Task: estimate the transition-state theory on RPBE with PBEsol's prefactor result for a lone O ad-atom on Rh(111) (remark: the same calculation in r2SCAN+rVV10 missed its lab check on barriers).
Answer: rate per path of hopping in the easiest direction (25 °C) 370000 s⁻¹, rate per path of hopping in the easiest direction (100 °C) 1.1e+07 s⁻¹, rate per path of hopping in the easiest direction (250 °C) 5.4e+08 s⁻¹ and rate per path of hopping in the easiest direction (400 °C) 4.7e+09 s⁻¹

Q: What does HSE06 on r2SCAN geometries give for an O atom (bonded to 2 In and 1 Ga at 1.96 to 2.07 Å) in amorphous indium gallium zinc oxide with an atomic ratio of In:Ga:Zn = 3:1:1 (defect-free, quenched sample 5) (remark: such values missed their lab check; a learned potential made the glass)?
A: The quadrupole coupling C_Q of ¹⁷O is 5.19 MHz.

Q: What does transition-state theory on r2SCAN+rVV10 give for the reaction O-Cu(hfac)* + H2O → O-Cu(OH)* + Hhfac (co-reactant's ligand exchange; following O-H* + Cu(hfac)2 → O-Cu(hfac)* + Hhfac; the grafted Cu is bonded to one O of the surface) on low-cristobalite SiO2(101) with 4.9 single silanol groups per square nanometre (1.63 nm² cell) (remark: this method missed its lab check on barriers; a higher saddle may lie on the way; the products lie above the transition state)?
A: The log10 of the rate of crossing the barrier in s⁻¹ (from the gas at 1 Torr, per free site, 200 °C) is -1.7, the log10 of the rate of crossing the barrier in s⁻¹ (from the gas at 1 Torr, per free site, 300 °C) is -1.1, the log10 of the rate of crossing the barrier in s⁻¹ (from the gas at 1 Torr, per free site, 400 °C) is -0.6, the log10 of the rate constant of crossing the barrier in s⁻¹ (from the adsorbed state, 100 °C) is -4.5, the log10 of the rate constant of crossing the barrier in s⁻¹ (from the adsorbed state, 200 °C) is -0.8 and the log10 of the rate constant of crossing the barrier in s⁻¹ (from the adsorbed state, 300 °C) is 1.6.

Task: estimate the r2SCAN+rVV10 result for a top Sc atom (originally bonded to 5 F) carrying 1 DME (DME = 1,2-dimethoxyethane) on ScF3(100) at its fivefold site (1.62 nm² cell) (remark: includes a rearrangement of the surface).
Answer: Bader charge of the Sc atom 2.27 e, total Bader charge of the ligands 0.14 e, outward displacement of the Sc atom 0.05 Å, length of the Sc atom's shortest bond to the surface 1.96 Å and number of the Sc atom's remaining bonds to the surface 5

Task: estimate the HSE06 result for the complex formed by antisite boron on the nitrogen sublattice and an interstitial hydrogen atom in h-BN in P63/mmc (at the measured lattice, charge 0, spin 1/2, about Cs symmetry, nucleus: B with 2 N at 1.43 to 1.44 Å and 1 B at 1.59 Å, 1.59 Å from the atom with the most spin, mean of 2 alike) (remark: in a test radical the isotropic part was over 25% off the all-electron value).
Answer: principal ¹¹B hyperfine value (smallest in size) -7.85 MHz, principal ¹¹B hyperfine value (middle in size) -17.8 MHz, principal ¹¹B hyperfine value (largest in size) -20.0 MHz and core-polarization part of the isotropic ¹¹B hyperfine coupling -0.49 MHz

Q: What does r2SCAN ΔSCF give for the nearest metal to an H on metal at interstitial H (charge -1) in amorphous indium gallium zinc oxide with an atomic ratio of In:Ga:Zn = 2:3:1 (remark: not checked against measurements; a learned potential made the glass; without the cell's charged background, about 0.2 eV higher per unit of positive charge; most sites include a lasting rearrangement of the glass; most sites probably have a lower form)?
A: The core-level Ga 2p binding-energy shift (relative to its element's mean in the defect-free film, mean over 15 sites where that is Ga) is -0.20 eV, the core-level Ga 2p binding-energy shift (relative to its element's mean in the defect-free film, lowest of 15 sites where that is Ga) is -0.85 eV, the core-level Ga 2p binding-energy shift (relative to its element's mean in the defect-free film, highest of 15 sites where that is Ga) is 0.08 eV, the core-level Ga 2p binding-energy shift (relative to its element's mean in the defect-free film, mean over the 7 sites where it's bonded to 3 O and 1 H) is -0.17 eV and the core-level Ga 2p binding-energy shift (relative to its element's mean in the defect-free film, mean over the 6 sites where it's bonded to 4 O and 1 H) is -0.12 eV.

Task: estimate the r2SCAN molecular dynamics result for the recoil ejection of SiH from the surface of Si(100)-(2×1), with one H on each dimer atom (kick 50° from the outward normal at a random open azimuth to the group SiH as a whole, which has 3 Si-Si bonds to the surface and whose Si lies 1.39 Å below the highest atom, 1.18 nm² cell at 0 K, one trajectory after a recoil of 10.14 eV).
Answer: gain in potential energy (at 10.08 fs) 1.88 eV, gain in potential energy (at 21.02 fs) 4.26 eV, gain in potential energy (at 36.19 fs) 5.44 eV, gain in potential energy (at 56.91 fs) 6.40 eV, gain in potential energy (at 80.11 fs) 6.87 eV and gain in potential energy (at 105.1 fs) 7.17 eV

Task: estimate the HSE06 on r2SCAN geometries result for bulk AlSb (F-43m) in which Se substitutes for 6.25% of the Sb (N_Se = 1.1×10²¹ cm⁻³) (periodic array of neutral dopants, at the undoped r2SCAN+rVV10 lattice, no spin-orbit coupling) (remark: not checked against measurements; its carriers are neither clearly free nor bound; the conduction band edge is ill-defined).
Answer: shift on doping of the lowest level into which the conduction band edge splits -0.177 eV, spectral weight of the lowest level into which the conduction band edge splits 58 %, shift on doping of the second-lowest level into which the conduction band edge splits 0.086 eV and spectral weight of the second-lowest level into which the conduction band edge splits 38 %

Q: What does r2SCAN give for diffusion of silver-site gallium via silver vacancies in Ag (path: the lowest for long-range travel)?
A: The migration barrier is 0.50 eV.

Q: What does r2SCAN give for an In atom (bonded to 5 O; to 6 O without the defect; 3.61 Å from the defect) at an O vacancy (charge +2; the missing O was bonded to 2 In and 2 Ga; nearest metals Ga at 2.2 Å, Ga at 2.3 Å, In at 2.3 Å, In at 2.4 Å and Ga at 3.6 Å) in non-crystalline In-Ga oxide of metal composition In:Ga = 3:1 (remark: such values missed their lab check, which had only other elements; a learned potential made the glass)?
A: The quadrupole coupling C_Q of ¹¹⁵In is 297 MHz and the field-gradient asymmetry η is 0.22.

Q: What does B2GP-PLYP-D3(BJ)//ωB97X-D3(BJ) give for gaseous Ru(CO)(tBu-dad)⁻ (doublet, anion of: carbonyl(1,4-di-tert-butyl-1,4-diazabutadiene)ruthenium)?
A: The electronic energy of the quartet relative to the doublet is 0.20 eV.

Task: estimate the TASK on r2SCAN geometries result for GaN (P63mc) with Bi on 6.25% of the N sites (2.7×10²¹ cm⁻³) (periodic array of neutral dopants, at the undoped r2SCAN lattice, no spin-orbit coupling) (remark: not checked against measurements).
Answer: band velocity relative to the undoped band's (corrected for the array's band folding, conduction band, at the level that one electron per dopant would reach) 0.93, spectral weight kept by the unfolded band (conduction band, at the level that one electron per dopant would reach) 50 %, share of the band on Bi (conduction band, at the level that one electron per dopant would reach) 0.4 % and share of the band on the replaced atom before doping (conduction band, at the level that one electron per dopant would reach) 4.0 %

Q: What does PW6B95-D3(BJ) on a saddle from the learned potential OrbMol-v2 give for the gas-phase formation of Ir(C2H5)(CO)4 and ZnH(C2H5) from IrH(CO)4 and Zn(C2H5)2 via ligand exchange (remark: not checked against measurements; DFT didn't confirm this saddle)?
A: The transition-state electronic energy relative to the separated reactants (singlet path) is 229.9 kJ/mol.

Q: What does binary-encounter-Bethe (BEB) theory on G0W0 levels//ωB97X-D3(BJ) give for gaseous Zr(OiPr)4 (name: tetraisopropoxozirconium) (remark: not checked against measurements)?
A: The electron-impact ionization rate coefficient (Maxwellian electrons, kT = 2 eV) is 9.4e-16 m³/s, the electron-impact ionization rate coefficient (Maxwellian electrons, kT = 3 eV) is 8.3e-15 m³/s, the electron-impact ionization rate coefficient (Maxwellian electrons, kT = 5 eV) is 5.8e-14 m³/s and the electron-impact ionization rate coefficient (Maxwellian electrons, kT = 10 eV) is 3.1e-13 m³/s.

Q: What does harmonic transition-state theory on RPBE//rev-vdW-DF2 give for bond scission in HCOOH* to give HCO* and OH* on Mo(110) with a pre-existing CO adlayer of density 10.7 nm⁻² (1.12 nm² cell) (remark: the barrier may be too high, as the path starts above the reactants' lowest state; the reactant is unbound in this method, so this means little)?
A: The log10 of the forward rate constant in s⁻¹ (200 °C) is 0.1, the log10 of the forward rate constant in s⁻¹ (300 °C) is 2.3 and the log10 of the forward rate constant in s⁻¹ (400 °C) is 3.9.

Q: What does r2SCAN give for a carbon dopant on an oxygen site in YAG (Y3Al5O12) (remark: this charge state isn't settled)?
A: The Bader charge of the C atom (defect charge +6) is 2.32 e.